Calculations on a vanadium substitutional on molybdenum in Al12Mo [Im-3] (on 1 of 4 sublattice sites) with DFT (PBEsol) (remark: doubtful) yield a substitutional energy of 0.53 eV.
Calculations on a Cu_Zn center (site 3 of 5) in InZn7Ca2 [C222] (on 1 of 21 sublattice sites) with HSE06 hybrid DFT (remark: doubtful: it includes the strain energy of another functional's geometry) yield a substitutional energy of 0.25 eV.
Calculations on Zr substituting for Y in Ba2CaYTe4 [P2/m] (1 in 4) with MACE-MPA-0 (machine-learned potential) yield a substitutional energy of 2.14 eV.
Calculations on a Pb_Al center in Al2Cu2S3Se [C2] (on 1 of 8 sublattice sites) with vdW-DF-cx (remark: doubtful: it includes the strain energy of another functional's geometry) yield a substitutional energy of 2.81 eV.
Calculations on a K_Ba center in BaSb2P [C2/m] (on 1 of 8 sublattice sites) with HSE06 hybrid DFT (remark: doubtful: it includes the strain energy of another functional's geometry) yield a substitutional energy of 2.04 eV.
Calculations on a Sb_Te center in Hf3S3Se2Te [P3m1] (on 1 of 4 sublattice sites) with r2SCAN+D3(BJ) yield a substitutional energy of 1.42 eV.
Calculations on a Ge_Ga center (site 5 of 7) in AlGa7Te4Se4 [P3m1] (on 1 of 21 sublattice sites) with r2SCAN+D3(BJ) yield a substitutional energy of 1.47 eV.
With SG4, we obtain for an Al_Zn center (next to 4 Te) in Zn2Hg2STe3 [Cm] (on 1 of 8 sublattice sites) (remark: doubtful: it includes the strain energy of another functional's geometry) a substitutional energy of 0.58 eV.
Calculations on Ir substituting for V in A15 V3Pd [Pm-3n] (1 in 24) with BEEF-vdW (remark: doubtful: it includes the strain energy of another functional's geometry) yield a substitutional energy of -0.77 eV.
Calculations on an O_F center in ZnPbRb2F6 [Fm-3m] (on 1 of 24 sublattice sites) with SevenNet-0+D3(BJ) (machine-learned potential) yield a substitutional energy of 2.74 eV.
Calculations on Bi substituting for Ca in CaY2HfAs4 [P2/m] (1 in 4) with HSE06 hybrid DFT yield a substitutional energy of 3.04 eV.
Calculations on a Bi_Te center in stannite CdCu2SiTe4 (on 1 of 16 sublattice sites) with HSE06 hybrid DFT (remark: doubtful: it includes the strain energy of another functional's geometry) yield a substitutional energy of 1.65 eV.